{"formula": "surface reaction Al(CH3)2Cl2_ads → Al(CH3)2Cl_ads + Cl_ads on RuAl(110), Al/Ru termination", "xc": "rev-vdW-DF2", "remark": "this method puts whole depositions too far uphill; a bond is so stretched that an adsorbate may be little more than its pieces", "reaction energy at infinite separation of the adsorbed species [eV]": -0.31}
{"formula": "bond scission in Si3H8* giving SiH3SiH2* and SiH3* on the Si-terminated (10-12) facet of TaSi2 bearing 11.8 Si adatoms per nm²", "case": "cell cross-section 1.53 nm^2", "xc": "r2SCAN+rVV10//rev-vdW-DF2", "remark": "not checked against measurements", "reaction energy at infinite separation of the adsorbed species [eV]": -1.66}
{"formula": "the reaction Ir(cod)(Cp)* → Ir(cyclo[CCH2CH2CHCHCH2CH2CH])(Cp)* + H* on Ir(211)", "case": "cod: 1,5-cyclooctadiene", "xc": "r2SCAN+rVV10//rev-vdW-DF2", "remark": "this method puts whole depositions too far uphill; an adsorbate's ring lies on the surface, and has nearly left its metal", "reaction energy at infinite separation of the adsorbed species [eV]": -1.60}
{"formula": "Pt–PF3 bond cleavage in adsorbed Pt(PF3), giving Pt* + PF3*, on Pt(111)", "xc": "RPBE//rev-vdW-DF2", "remark": "this method puts whole depositions too far uphill", "reaction energy at infinite separation of the adsorbed species [eV]": 0.52}
{"formula": "decomposition of AlCl2* to AlCl* + Cl* over Al/Co-terminated CoAl(110) in the presence of preadsorbed atomic phosphorus (5.5 atoms/nm²)", "case": "cell cross-section 0.91 nm^2", "xc": "optB88-vdW//rev-vdW-DF2", "remark": "this method puts whole depositions too far uphill; the program warned about an electronic state", "reaction energy at infinite separation of the adsorbed species [eV]": 0.89}
{"formula": "surface reaction CH4* → CH3* + H* on IrAl (110), Al/Ir-terminated, carrying 7.8 CH3 per nm² beforehand", "case": "cell cross-section 1.02 nm^2", "xc": "optB88-vdW//rev-vdW-DF2", "remark": "not checked against measurements", "reaction energy at infinite separation of the adsorbed species [eV]": 1.46}
{"formula": "the reaction Si2H6* → SiH3SiH2* + H* on Si-terminated MnP-type RhSi(011) (axes b < a < c) precovered with 12.6 Si per nm²", "case": "1.58 nm² cell", "xc": "r2SCAN+rVV10//rev-vdW-DF2", "remark": "not checked against measurements; the search may have missed a lower arrangement of the layer", "reaction energy at infinite separation of the adsorbed species [eV]": -1.00}
{"formula": "hydroxylated α-Al2O3(0001), with 15.3 bridging OH per nm²", "case": "reaction O-H* + VOCl3 → O-VOCl2* + HCl (first ligand exchange), 1.37 nm² cell", "xc": "rev-vdW-DF2//r2SCAN+rVV10", "remark": "not checked against measurements", "reaction energy ΔE, separated reactants → separated products [eV]": -0.30, "energy change from the separated reactants to the separated products, at the energetically preferred site found [eV]": -0.84, "product-complex energy relative to the separated reactants (products adsorbed, not yet desorbed) [eV]": -0.87, "E_des (product) [eV]": 0.57}
{"formula": "clean Ge(001)-(2×1)", "case": "reaction SiH2Cl2(g) → SiHCl2* + H* (dissociative adsorption; SiHCl2 goes to the B atom and H to the Ge atom) at the two atoms of one dimer (bare Ge and bare B), periodic surface cell, 2.56 nm²", "xc": "RPBE//r2SCAN+rVV10", "remark": "not checked against measurements; one fragment hasn't reached its own site; other bonds change too", "reaction energy from separated reactants to product [eV]": -0.71}
{"formula": "H-terminated Si0.5Ge0.5(100)-(2×1) with one H per dimer atom", "case": "etch step (*Ge)2(*SiH)Ge• + ClF3(g) → (*Ge)2(*SiH)GeF + ClF2(g) (the dangling bond taking F from ClF3), supercell cross-section 1.22 nm²", "xc": "HSE06-D3(BJ)//r2SCAN+rVV10", "remark": "not checked against measurements; one random arrangement of the alloy; other bonds change too", "adsorbed product complex energy with respect to the isolated reactants [eV]": -5.22}
{"formula": "β-Si3N4(0001) with NH2 and NH coverages of 6.0 and 6.0 nm⁻²", "case": "etch step (*N)2(*NH)Sn(NH2) + HCl(g) → (*N)2(*NH)SnCl + NH3(g) (HCl replacing NH2; Sn in place of the reacting Si atom), supercell cross-section 1.50 nm²", "xc": "RPBE//r2SCAN+rVV10", "remark": "not checked against measurements", "overall reaction energy (isolated reactants to isolated products) [eV]": -1.02, "adsorbed product complex energy with respect to the isolated reactants [eV]": -0.57, "energy required to desorb the volatile reaction product [eV]": -0.44}
{"formula": "H-containing amorphous SiOCN (11 at.% H, simulated as Si40O40N18C10H14)", "case": "reaction Si-N + HBr → Si-Br + H-N of one molecule with one Si-N bond, for one typical Si–N bond of length 1.73 Å, Si bound to 3 O and 1 N, departing N bound to 3 Si, Si–N–Si angles of 115° and 122° to this bond", "xc": "r2SCAN+rVV10", "remark": "this method missed its lab check on reaction energies; the glass is a bond-switching model", "energy change on reaction, starting from the free gas and the gas-free glass (negative when favoured) [eV]": 0.59}
{"formula": "reaction H2* → 2 H* on Si-terminated PtSi(011) (axes b < a < c) precovered with 15.8 Si per nm²", "case": "cell cross-section 1.58 nm^2", "xc": "rev-vdW-DF2", "remark": "not checked against measurements; the surface itself rearranges; the layer rearranges into a lower form than its reference; an adsorbed state may be short-lived; the search may have missed a lower arrangement of the layer", "reaction energy at infinite separation of the adsorbed species [eV]": -1.21}
{"formula": "reaction ZrCpCl3* + H* → ZrCpCl2* + HCl* on Al-terminated D023-ZrAl3(110)", "xc": "rev-vdW-DF2", "remark": "this method puts whole depositions too far uphill", "reaction energy at infinite separation of the adsorbed species [eV]": 1.34}
{"formula": "the reaction H2* → 2 H* on Ni-terminated δ-Ni2Si(100) (axes b < a < c) precovered with 5.7 Cl per nm²", "case": "1.05 nm² cell", "xc": "r2SCAN+rVV10//rev-vdW-DF2", "remark": "not checked against measurements", "reaction energy at infinite separation of the adsorbed species [eV]": -0.04}
{"formula": "the reaction CH3NC(CH3)O* → CH3CNCH3* + O* on Cu(111)", "xc": "r2SCAN+rVV10//rev-vdW-DF2", "remark": "not checked against measurements", "reaction energy at infinite separation of the adsorbed species [eV]": 1.11}
{"formula": "reaction AlH(iPr-amd)* → Al(iPr-amd)* + H* on Al/Cu-terminated θ-CuAl2(101)", "case": "iPr-amd: N,N'-diisopropylacetamidinate", "xc": "r2SCAN+rVV10//rev-vdW-DF2", "remark": "this method puts whole depositions too far uphill", "reaction energy at infinite separation of the adsorbed species [eV]": -0.13}
{"formula": "reaction Ti(Cp)* + H* → Ti* + CpH* on Si/Ti-terminated Ti5Si3(0001)", "xc": "rev-vdW-DF2", "remark": "this method puts whole depositions too far uphill; the program warned about an electronic state", "reaction energy at infinite separation of the adsorbed species [eV]": 1.86}
{"formula": "reaction Hf(HN(CH3)2)(N(CH3)2)(NH2)(Cp)* → Hf(N(CH3)2)(NH2)(Cp)* + HN(CH3)2* on Hf/N-terminated HfN(100)", "xc": "r2SCAN+rVV10//rev-vdW-DF2", "remark": "this method puts whole depositions too far uphill", "reaction energy at infinite separation of the adsorbed species [eV]": -0.51}
{"formula": "Ge(110):F with one F per top Ge", "case": "etch step H(g) → H (on its neighbour Ge), with the surface's Ge-Ge parted (the first reaction of H• near the Ge-Ge chain bond of (*Ge)(*GeF)2GeF), 1.36 nm^2 surface supercell", "xc": "rev-vdW-DF2//r2SCAN+rVV10", "remark": "not checked against measurements", "reaction energy relative to the separated reactants [eV]": -1.52}
{"formula": "CHNH2(ads) → NH2(ads) + CH(ads) on ScSi(010) (Sc/Si termination, cell axes c < a < b)", "xc": "RPBE//rev-vdW-DF2", "remark": "not checked against measurements", "reaction energy at infinite separation of the adsorbed species [eV]": -1.48}
{"formula": "sp²-bonded amorphous phase of BN", "case": "reaction B-N + HCl → B-Cl + H-N of one molecule with one B-N bond, single typical site: bond length 1.46 Å, B under attack with 3 N neighbors, departing N with 3 B neighbors and angles to the bond of 121° and 129°", "xc": "r2SCAN+rVV10", "remark": "this method missed its lab check on reaction energies; the glass is a bond-switching model; the molecule splits at another bond first", "energy change on reaction, starting from the free gas and the gas-free glass (negative when favoured) [eV]": 0.08}
{"formula": "Al(CH2CHCH2)* → Al* + CH2CHCH2* on the Al-terminated NiAl(100) surface", "xc": "r2SCAN+rVV10//rev-vdW-DF2", "remark": "this method puts whole depositions too far uphill", "reaction energy at infinite separation of the adsorbed species [eV]": -0.84}
{"formula": "α-cristobalite SiO2(101) with 4.9 single silanols per nm²", "case": "reaction O-H* + BCl3 + NMe3 → O-BCl2* + NMe3·HCl (first ligand exchange), 1.63 nm² cell", "xc": "rev-vdW-DF2//r2SCAN+rVV10", "remark": "not checked against measurements; other bonds change too", "overall reaction energy ΔE (isolated reactants → isolated products) [eV]": -1.29, "reaction energy ΔE from non-interacting reactants to adsorbed products, desorption not included [eV]": -2.48, "energy cost of releasing the product molecule from the surface into the gas phase [eV]": 1.19}
{"formula": "the reaction cyclo[C(C(CH2)(CH3))CHCHC(CH3)(O)CHCH]* + O* → cyclo[C(C(CH)(CH3))CHCHC(CH3)(O)CHCH]* + OH* on Ru(10-11)", "xc": "optB88-vdW//rev-vdW-DF2", "remark": "not checked against measurements", "reaction energy at infinite separation of the adsorbed species [eV]": 0.49}
{"formula": "the reaction AlH(CH3)2* → Al(CH3)2* + H* on Al-terminated γ-TiAl(110) precovered with 8.8 Cl per nm²", "case": "1.37 nm² cell", "xc": "optB88-vdW//rev-vdW-DF2", "remark": "this method puts whole depositions too far uphill; the surface itself rearranges; the layer rearranges into a lower form than its reference; it may split as it lands; an adsorbed state may be short-lived; the layer has a lower arrangement that the search missed; the search may have missed a lower arrangement of the layer; may include a further rebuilding of the surface; the layer is metastable", "reaction energy at infinite separation of the adsorbed species [eV]": -0.07}
{"formula": "bond-breaking step CHNH2* → NH2* + CH* on η2-CuAl(001) (b < c < a) terminated in Al/Cu", "xc": "r2SCAN+rVV10//rev-vdW-DF2", "remark": "not checked against measurements", "reaction energy at infinite separation of the adsorbed species [eV]": -0.93}
{"formula": "elementary step RhCl(PF3)* + * → RhCl* + PF3* on Rh(100)", "xc": "r2SCAN+rVV10//rev-vdW-DF2", "remark": "this method puts whole depositions too far uphill", "reaction energy at infinite separation of the adsorbed species [eV]": -0.10}
{"formula": "bare GaAs(110)", "case": "etch step *AsH2 + *AsH → *As + AsH3(g) (AsH3 forming from AsH2 and a neighbouring AsH; once the site has reacted with 3 HBr), 1.35 nm² cell", "xc": "rev-vdW-DF2//r2SCAN+rVV10", "remark": "not checked against measurements; the initial surface may have a lower form; the product's form varies between like surfaces", "reaction energy to separated products [eV]": 1.18, "reaction energy to the adsorbed products, before desorption [eV]": 0.35}
{"formula": "rutile SnO2(110), hydroxylated with 4.7 terminal OH/nm² and 4.7 bridging OH/nm²", "case": "reaction O-H* + Sn(hmds)2 → O-Sn(hmds)* + SiMe3(NHSiMe3) (first ligand exchange; hmds = bis(trimethylsilyl)amido), periodic surface cell, 1.29 nm²", "xc": "HSE06-D3(BJ)//r2SCAN+rVV10", "remark": "not checked against measurements; other bonds change too; sensitive to the slab's thickness", "reaction energy ΔE, separated reactants → separated products [eV]": -0.94, "product-complex energy relative to the separated reactants (products adsorbed, not yet desorbed) [eV]": -1.98, "E_des (product) [eV]": 1.04}
{"formula": "the reaction AlCpCl* → AlCl* + (Cp)* on Al-terminated Ni2Al3(10-11)", "xc": "optB88-vdW//rev-vdW-DF2", "remark": "this method puts whole depositions too far uphill", "reaction energy at infinite separation of the adsorbed species [eV]": -0.66}
{"formula": "otherwise uncovered (10-10) surface of GaN", "case": "reaction H* + H* → H2(g) (recombinative desorption) at two bonded surface atoms (B-H and N-H), periodic surface cell, 1.32 nm²", "xc": "r2SCAN+rVV10", "remark": "not checked against measurements", "reaction energy to the separated products [eV]": 0.78, "reaction energy to the adsorbed products, before desorption [eV]": 0.69, "E_des (product) [eV]": 0.09}